DFT results

crystal, space group, system, method, remark, result, measured
strontium nickel oxide (Sr3NiO4), No. 221, same cell size and shape as Sr3PbO4, r²SCAN, -, reciprocal of the direction-averaged inverse hole effective mass 0.984 m₀; maximum local spin moment 1.676 μB, -
K2Se5, C2/m, at 4 GPa, r²SCAN, -, reciprocal of the direction-averaged inverse hole effective mass 0.345 m₀, -
HgB2GeO6, No. 148, -2.25% (11-20) biaxial strain, rSCAN, -, reciprocal of the direction-averaged inverse hole effective mass 1.737 m₀, -
α-PbO, P4/nmm, +6.75% shear strain between [100] and [001], rVV10, doubtful, reciprocal of the direction-averaged inverse hole effective mass 2.926 m₀, -
vanadium niobium oxide (VNbO5), No. 129, "+1.5% uniaxial deformation along [100], cell otherwise fixed", r²SCAN+D3(BJ), -, reciprocal of the direction-averaged inverse hole effective mass 2.304 m₀; energy difference ΔE with respect to the unstrained lattice 1.570 meV per atom; uniaxial normal stress (compression negative) 3.048 GPa, -
WMoS3Se, -, ultrathin sheet, revTPSS, doubtful, reciprocal of the direction-averaged inverse hole effective mass 0.493 m₀, -
Rb2PbBr2I2, No. 139, -, AM05, -, reciprocal of the direction-averaged inverse hole effective mass 0.333 m₀, -
C6H16O4P2, No. 2, at 8 GPa, r²SCAN+D3(BJ), doubtful: the cell isn't fully relaxed, reciprocal of the direction-averaged inverse hole effective mass 1.440 m₀, -
MgSnAs2O8, No. 12, same cell size and shape as MgSnP2O8, r²SCAN, doubtful, reciprocal of the direction-averaged inverse hole effective mass 1.699 m₀, -
Sr10N4SeS3, P1, -1% biaxial strain in the (010) plane, MS0, -, reciprocal of the direction-averaged inverse hole effective mass 2.116 m₀, -
Al8C2S7O, Cm, -1.5% biaxial strain in the (010) plane, MS-PBEl, -, reciprocal of the direction-averaged inverse hole effective mass 1.325 m₀; energy difference ΔE with respect to the unstrained lattice 3.200 meV per atom; mean biaxial stress (tension positive) -1.748 GPa, -
Hf4TiS5Se5, P3m1, -, r²SCAN+D3(BJ), doubtful: the gap is so narrow that the bands may be inverted, reciprocal of the direction-averaged inverse hole effective mass 0.277 m₀, -
RbBrF2, No. 166, same cell size and shape as CsBrF2, r²SCAN, doubtful, reciprocal of the direction-averaged inverse hole effective mass 4.154 m₀, -
C7H5NO5, P-1, +1.5% biaxial strain in the (001) plane, r²SCAN+D3(BJ), -, reciprocal of the direction-averaged inverse hole effective mass 5.072 m₀, -
aluminum monotelluride (AlTe), No. 12, same cell size and shape as GaTe, r²SCAN+D3(BJ), -, reciprocal of the direction-averaged inverse hole effective mass 0.550 m₀, -
calcium magnesium cadmium selenide (CaMg2CdSe4), No. 69, -, r²SCAN, doubtful, reciprocal of the direction-averaged inverse hole effective mass 0.482 m₀, -
ScHfNO2, No. 24, -, mBJ, -, reciprocal of the direction-averaged inverse hole effective mass 1.091 m₀, -
lanthanum chromium hydride (LaCrH6), No. 166, -, HSE06, not the ground state, reciprocal of the direction-averaged inverse hole effective mass 0.356 m₀; Hill-averaged shear modulus G_H 37.18 GPa; Hill-averaged Young's modulus 92.34 GPa; c11 140.5 GPa; c12 32.65 GPa; c13 35.71 GPa, -
Au2AsPO8, P-4, -, vdW-DF-cx, -, reciprocal of the direction-averaged inverse hole effective mass 2.656 m₀, -
lutetium aluminum hydride (LuAlH6), No. 166, at 6 GPa, LDA, doubtful, reciprocal of the direction-averaged inverse hole effective mass 0.356 m₀, -
"lead(II,IV) oxide (Pb3O4)", No. 55, -0.5% (001) biaxial strain, r²SCAN, -, reciprocal of the direction-averaged inverse hole effective mass 0.521 m₀; energy difference ΔE with respect to the unstrained lattice 0.226 meV per atom; mean biaxial stress (tension positive) -0.429 GPa, -
Tl2TeO2F4, No. 87, -, PBEsol, -, reciprocal of the direction-averaged inverse hole effective mass 1.196 m₀; c11 34.56 GPa; c12 19.75 GPa; c13 19.94 GPa; c33 35.09 GPa, -
InGaSSe, -, sheet, PBEsol, -, reciprocal of the direction-averaged inverse hole effective mass 0.699 m₀, -
orthorhombic Bi2Se3, Pnma, +1.5% biaxial strain in the (001) plane, r²SCAN, -, reciprocal of the direction-averaged inverse hole effective mass 0.539 m₀; energy difference ΔE with respect to the unstrained lattice 1.858 meV per atom; mean biaxial stress (tension positive) 0.682 GPa, unstrained Bi2Se3 (R-3m): hole mass = 0.125 m_e
calcium zirconate (CaZrO3), No. 38, -, AM05, -, reciprocal of the direction-averaged inverse hole effective mass 1.522 m₀, -
Ca3MgTe4O16, No. 5, -, r²SCAN, -, reciprocal of the direction-averaged inverse hole effective mass 2.790 m₀, -
C4H20B4Br2N2O6, No. 2, at 3 GPa, HISS+SOC, doubtful, reciprocal of the direction-averaged inverse hole effective mass 3.743 m₀, -
aluminum tantalum niobium oxide (Al2TaNbO8), No. 8, -1% (100) biaxial strain, r²SCAN, -, reciprocal of the direction-averaged inverse hole effective mass 2.863 m₀; energy difference ΔE with respect to the unstrained lattice 2.866 meV per atom; mean biaxial stress (tension positive) -3.684 GPa, -
calcium magnesium molybdenum nitride (CaMgMo2N6), No. 1, -1% (010) biaxial strain, SCAN, -, reciprocal of the direction-averaged inverse hole effective mass 1.196 m₀, -
InF3, R-3c, -, LDA, doubtful, reciprocal of the direction-averaged inverse hole effective mass 3.341 m₀, -
Ba2Cu2Cd2S5, C2/m, -, GAM, -, reciprocal of the direction-averaged inverse hole effective mass 0.676 m₀, -
scandium indium sulfide (ScIn3S6), No. 148, +1% (10-10) biaxial strain, r²SCAN, -, reciprocal of the direction-averaged inverse hole effective mass 0.888 m₀; energy difference ΔE with respect to the unstrained lattice 1.627 meV per atom; mean biaxial stress (tension positive) 1.229 GPa, -